formula	space group	case	functional	remark	result
α-Al$_{2}$O$_{3}$(0001) (initially bare) after replacement of 7.3 O/nm² with 2 F per O	-	removal of one surface atom as AlF3(g), periodic surface cell, 1.37 nm² in area	r²SCAN+rVV10	not checked against measurements; a rebuilt layer, which a real surface needn't reach; an upper bound	removal energy of the most easily removed site found, with surface species providing any ligands 3.04 eV
HfZrO4	Pc	La on Hf's site, net spin 1 μB at charge 0 and 0 μB at charge -1	DFT-r2SCAN	the same atoms are lower as another defect; such energies were too low in their lab check	photon energy of vertical emission on electron capture at charge 0, if radiative 3.19 eV
low-density amorphous structure of InGaZnO$_{4}$ at 5.53 grams per cubic centimetre	-	H atom (neighbours In at 1.69 Å (which has 3 O); nearest O at 2.50 and 2.67 Å) at an O vacancy with one H 2.7 Å away (charge -1; as H on metal; the missing O was bonded to 2 In and 1 Zn; the metals nearest to the vacant site are Zn at 1.7 Å, In at 1.7 Å, In at 2.3 Å, Zn at 3.2 Å and In at 3.3 Å)	LAK on r²SCAN geometries	such values missed their lab check, which had only other elements; a learned potential made the glass; metals trap two of the electrons, and in HSE06 such forms are almost never as stable as charge +1	nuclear quadrupole coupling constant C_Q of ²H 0.072 MHz; asymmetry parameter of the nuclear quadrupole interaction 0.04
third transition state in the aqueous cleavage of the Si-O bond of Si(OSiH3)2F-OSiH3 (a cluster model of SiO2) by NH2OH (by its O)	-	3 further explicit waters, etchant at 1 mol/L, associative path; at this point: Si-O breaks	B3LYP-D4/C-PCM	-	Si–O(leaving group) distance 2.319 Å; imag. freq. (abs. value) 124 1/cm
elementary step CH$_{3}$CH$_{2}$OH* ⟶ CH$_{2}$CH$_{2}$OH* + H* on a Ru(0001) surface precovered with 1,5-cyclooctadiene at 1.3 nm⁻²	-	1.59 nm² cell, cod: 1,5-cyclooctadiene	r²SCAN+rVV10//rev-vdW-DF2	the same calculation in rev-vdW-DF2 missed its lab check on clean surfaces' barriers	reaction barrier measured from the adsorbed reactant 0.63 eV; transition-state energy relative to the separately adsorbed products 0.93 eV
near-interface H-decorated Al_Si defect in the polar-face SiO$_{2}$/4H-SiC stack	-	0.6 Å inside 4H-SiC from interface 1, SiO$_{2}$/4H-SiC on the (0001) Si face	DFT-HSE06	one site in one model; its depth differs with its charge; not checked against measurements	H binding energy, interstitial reference 7.0 Å into the 4H-SiC (positive = bound), p-type limit with E$_{F}$ at the 4H-SiC VBM 2.10 eV; binding energy of H (positive for bound) referenced to the H interstitial 7.0 Å deep in 4H-SiC, E$_{F}$ at midgap of 4H-SiC 2.38 eV; binding energy (bound if positive) versus interstitial H at a depth of 7.0 Å in 4H-SiC, Fermi energy at the CBM of 4H-SiC -0.30 eV
GaSb (F-43m) with Sn on 3.12% of the Ga sites (5.5×10²⁰ cm⁻³)	-	periodic array of neutral dopants, at the undoped r2SCAN+rVV10 lattice, no spin-orbit coupling	LAK on r²SCAN geometries	not checked against measurements	energy of the lowest split conduction-band-edge level in the doped crystal relative to the undoped edge -0.086 eV; unfolded spectral weight of the lowest component of the split conduction band minimum 53 %; dopant-induced shift of the second-lowest CBM sublevel -0.012 eV; spectral weight of the first excited sublevel of the split conduction band minimum (CBM) 45 %
anatase (TiO$_{2}$)	-	Co-for-Ti substitution (Co$_\text{Ti}$), charge +2, spin 3/2, about C1 symmetry, nucleus: O with 3 Ti at 1.91 to 2.00 Å, 4.19 Å from the atom with the most spin	DFT-HSE06	a lower, rearranged state exists	smallest-magnitude principal value of the ¹⁷O hyperfine tensor -0.40 MHz; ¹⁷O principal hyperfine coupling constant (middle by magnitude) -0.43 MHz; ¹⁷O A-tensor eigenvalue of largest magnitude -5.63 MHz; core contribution to the ¹⁷O Fermi contact term 1.36 MHz